Calculated properties

* gallium nitride (GaN), Pb_Ga, defects of charge +1 at 1×10²⁰ cm⁻³, no scattering by free electrons or holes, mean over crystal directions: PBEsol (partly with r²SCAN force constants) + T-matrix and Boltzmann transport (remark: the same calculation in r2SCAN missed its lab check on dopants that give free carriers; the defect's scattering is probably a little low; from a small supercell, whose images affect the defect strongly) reduction of the lattice thermal conductivity at 300 K 58 %, added thermal resistivity at 300 K 6.1 m K/kW
* rutile SnO2 (P42/mnm), C on O's site, charge +4, C relaxed off the site, like an interstitial beside a vacancy, no free-carrier scattering, 1e20 defects/cm³, averaged over directions: r²SCAN + T-matrix and Boltzmann transport (remark: this method missed its lab check on dopants that give free carriers; the defect's scattering is probably a little low) reduction of the lattice thermal conductivity at 300 K 61 %, added thermal resistivity at 300 K 33 m K/kW